Within r2SCAN meta-GGA, CaLaPd₂ (space group Pmc2₁) is found to have an elastic constant C44 of 21.0 GPa, an elastic constant C55 of 24.8 GPa and an elastic constant C66 of 31.9 GPa.
Within r2SCAN meta-GGA, Pr₂MoB₂O₉ (space group P1̄) is found to have an elastic constant C45 of -2.4 GPa, an elastic constant C46 of -11.3 GPa and an elastic constant C56 of 7.7 GPa.
MgFeInO₄ (space group Imma) was studied in r2SCAN+U, where its elastic constant C44 equals 90.0 GPa, its elastic constant C55 equals 80.7 GPa and its elastic constant C66 equals 61.2 GPa.
BaHo₂PdO₅ (space group P4/mbm) was studied in r2SCAN meta-GGA, where its elastic constant C11 equals 226 GPa, its elastic constant C12 equals 127 GPa, its elastic constant C13 equals 89.9 GPa, its elastic constant C33 equals 309 GPa, its elastic constant C44 equals 69.2 GPa and its elastic constant C66 equals 85.1 GPa.
Within r2SCAN+rVV10, Sn₂(SO₄)F₂·H₂O (space group P2₁/c) is found to have an elastic constant C44 of 18.1 GPa, an elastic constant C55 of 10.2 GPa, an elastic constant C66 of 12.3 GPa, an elastic constant C15 of -0.9 GPa, an elastic constant C25 of -1.5 GPa and an elastic constant C35 of -6.5 GPa.
Within r2SCAN meta-GGA, YbCuSb₂ (space group P4/nmm) is found to have an elastic constant C11 of 117 GPa, an elastic constant C12 of 43.0 GPa, an elastic constant C13 of 39.0 GPa, an elastic constant C33 of 77.8 GPa, an elastic constant C44 of 18.0 GPa and an elastic constant C66 of 45.4 GPa.
Within r2SCAN+rVV10, Ba₂MnScSe₅ (space group Cmc2₁) is found to have an elastic constant C44 of 11.1 GPa, an elastic constant C55 of 33.6 GPa and an elastic constant C66 of 25.3 GPa.
Within r2SCAN meta-GGA, Gd₂CuO₄ (space group Cmce) is found to have an elastic constant C11 of 211 GPa, an elastic constant C12 of 46.9 GPa, an elastic constant C13 of 49.2 GPa, an elastic constant C22 of 341 GPa, an elastic constant C23 of 77.0 GPa and an elastic constant C33 of 345 GPa.
Within r2SCAN+rVV10, C₂₂H₃₀N₄O₆ (space group P1̄) is found to have an elastic constant C44 of 5.0 GPa, an elastic constant C55 of 9.2 GPa, an elastic constant C66 of 6.9 GPa, an elastic constant C14 of 1.6 GPa, an elastic constant C15 of -3.3 GPa and an elastic constant C16 of -2.8 GPa.
Within r2SCAN+U, Cu₃TiO₄ (space group P2₁/c) is found to have an elastic constant C44 of 24.3 GPa, an elastic constant C55 of 44.7 GPa, an elastic constant C66 of 21.3 GPa, an elastic constant C15 of -16.0 GPa, an elastic constant C25 of -16.5 GPa and an elastic constant C35 of -14.3 GPa.
gudmundite (FeSbS) was studied in r2SCAN meta-GGA, where its elastic constant C11 equals 271 GPa, its elastic constant C12 equals 56.9 GPa, its elastic constant C13 equals 56.3 GPa, its elastic constant C22 equals 298 GPa, its elastic constant C23 equals 44.1 GPa and its elastic constant C33 equals 277 GPa.
Within r2SCAN meta-GGA, Ba₂AuZn₂ (space group C2/m) is found to have an elastic constant C46 of -1.0 GPa.
Within r2SCAN meta-GGA, Ca₃Ga₂Ge₂ (space group C2/m) is found to have an elastic constant C46 of 7.4 GPa.
Within r2SCAN meta-GGA, Y₆As₂P₃Te (space group C2/m) is found to have an elastic constant C44 of 82.1 GPa, an elastic constant C55 of 51.2 GPa, an elastic constant C66 of 47.3 GPa, an elastic constant C15 of 16.2 GPa, an elastic constant C25 of -8.8 GPa and an elastic constant C35 of -7.5 GPa.
K₂HI₂O₆Cl (space group Pca2₁) was studied in r2SCAN meta-GGA, where its elastic constant C44 equals 14.5 GPa, its elastic constant C55 equals 14.4 GPa and its elastic constant C66 equals 18.9 GPa.
Within r2SCAN meta-GGA, La₁₀Bi₈O₂₇ (space group P1) is found to have an elastic constant C45 of 0.0 GPa, an elastic constant C46 of -0.2 GPa and an elastic constant C56 of -1.5 GPa.
Within r2SCAN+rVV10, Ni(IO₃)₂·4H₂O (space group P2₁/c) is found to have an elastic constant C46 of -4.1 GPa.
La₄GaBiN (space group Cmcm) was studied in r2SCAN+rVV10, where its elastic constant C44 equals 13.4 GPa, its elastic constant C55 equals 38.2 GPa and its elastic constant C66 equals 22.5 GPa.
LaCuOS (space group P4/nmm) was studied in r2SCAN meta-GGA, where its elastic constant C11 equals 181 GPa, its elastic constant C12 equals 50.4 GPa, its elastic constant C13 equals 62.2 GPa, its elastic constant C33 equals 117 GPa, its elastic constant C44 equals 37.6 GPa and its elastic constant C66 equals 45.3 GPa.
TbNiGe2 (space group Cmcm) was studied in r2SCAN meta-GGA, where its elastic constant C11 equals 155 GPa, its elastic constant C12 equals 81.3 GPa, its elastic constant C13 equals 71.7 GPa, its elastic constant C22 equals 176 GPa, its elastic constant C23 equals 109 GPa and its elastic constant C33 equals 157 GPa.
CrHPO₃·2H₂O (space group P2₁2₁2₁) was studied in r2SCAN+U, where its elastic constant C44 equals 17.1 GPa, its elastic constant C55 equals 23.3 GPa and its elastic constant C66 equals 26.7 GPa.
Y2MgPt3Ga4 (space group P-4m2) was studied in r2SCAN meta-GGA, where its elastic constant C11 equals 129 GPa, its elastic constant C12 equals 105 GPa, its elastic constant C13 equals 108 GPa, its elastic constant C33 equals 168 GPa, its elastic constant C44 equals 46.5 GPa and its elastic constant C66 equals 36.3 GPa.
Within r2SCAN meta-GGA, Y₄GeN₃ (space group P6₃/mmc) is found to have an elastic constant C11 of 253 GPa, an elastic constant C12 of 72.1 GPa, an elastic constant C13 of 73.1 GPa, an elastic constant C33 of 256 GPa and an elastic constant C44 of 91.8 GPa.
Within r2SCAN+rVV10, Be(NO₃)₂·4H₂O (space group I4̄2d) is found to have an elastic constant C11 of 43.4 GPa, an elastic constant C12 of 26.6 GPa, an elastic constant C13 of 18.2 GPa, an elastic constant C33 of 28.3 GPa, an elastic constant C44 of 7.4 GPa and an elastic constant C66 of 17.8 GPa.